{"compound": "orthorhombic CaLa₂ZrO₆", "space_group": "Ibca, #73", "method": "DFT-r2SCAN", "modulus of rigidity (G) [GPa]": 51, "Young's modulus of elasticity [GPa]": 135}
{"compound": "hexagonal RbNbTe₂", "space_group": "P6₃/mmc, #194", "method": "r2SCAN+rVV10", "modulus of rigidity (G) [GPa]": 31, "Young's modulus of elasticity [GPa]": 76}
{"compound": "Nb5Pd5Te2", "space_group": "P-4m2", "method": "DFT-r2SCAN", "modulus of rigidity (G) [GPa]": 31, "Young's modulus of elasticity [GPa]": 78}
{"compound": "triclinic Na₇Mg₈Au₇HfSn₃Sb₂O₂₈", "space_group": "P1, #1", "method": "DFT-r2SCAN", "modulus of rigidity (G) [GPa]": 53, "Young's modulus of elasticity [GPa]": 137}
{"compound": "Ra6AgS5", "space_group": "Cmcm", "method": "r2SCAN+rVV10", "modulus of rigidity (G) [GPa]": 19, "Young's modulus of elasticity [GPa]": 49}
{"compound": "orthorhombic Ga₂P₂HCl", "space_group": "Pmn2₁, #31", "method": "r2SCAN+rVV10", "modulus of rigidity (G) [GPa]": 15, "Young's modulus of elasticity [GPa]": 40}
{"compound": "orthorhombic Ni₃CoTe₈", "space_group": "Pmma, #51", "method": "DFT-r2SCAN", "modulus of rigidity (G) [GPa]": 18, "Young's modulus of elasticity [GPa]": 47}
{"compound": "tetragonal W₂Ru₅BeB₂", "space_group": "P4/mbm, #127", "method": "DFT-r2SCAN", "modulus of rigidity (G) [GPa]": 183, "Young's modulus of elasticity [GPa]": 458}
{"compound": "orthorhombic LiAl₇As₆S₂", "space_group": "Pbam, #55", "method": "r2SCAN+rVV10", "modulus of rigidity (G) [GPa]": 35, "Young's modulus of elasticity [GPa]": 89}
{"compound": "orthorhombic Mg₃Cr₂O₈", "space_group": "Cmce, #64", "method": "r2SCAN+U", "modulus of rigidity (G) [GPa]": 67, "Young's modulus of elasticity [GPa]": 170}
{"compound": "triclinic GdAg₇HgSn₃Te₄Se₈", "space_group": "P1, #1", "method": "r2SCAN+rVV10", "modulus of rigidity (G) [GPa]": 11, "Young's modulus of elasticity [GPa]": 29}
{"compound": "orthorhombic Li₂MgSnSe₄", "space_group": "Aem2, #39", "method": "r2SCAN+rVV10", "modulus of rigidity (G) [GPa]": 14, "Young's modulus of elasticity [GPa]": 36}
{"compound": "monoclinic Cs₄NaSnWO₃F₉", "space_group": "Pm, #6", "method": "DFT-r2SCAN", "modulus of rigidity (G) [GPa]": 11, "Young's modulus of elasticity [GPa]": 29}
{"compound": "zinc-blende InP", "space_group": "F-43m", "method": "r2SCAN+rVV10", "modulus of rigidity (G) [GPa]": 34, "Young's modulus of elasticity [GPa]": 88, "measured": "shear modulus = 33 GPa, Young's modulus = 86 GPa"}
{"compound": "BaHgS2", "space_group": "Pa-3", "method": "r2SCAN+rVV10", "modulus of rigidity (G) [GPa]": 12, "Young's modulus of elasticity [GPa]": 31}
{"compound": "triclinic (NH₄)₂Cd(NH₃)₂(C₂O₄)Cl₂", "space_group": "P1̄, #2", "method": "r2SCAN+rVV10", "modulus of rigidity (G) [GPa]": 11, "Young's modulus of elasticity [GPa]": 28}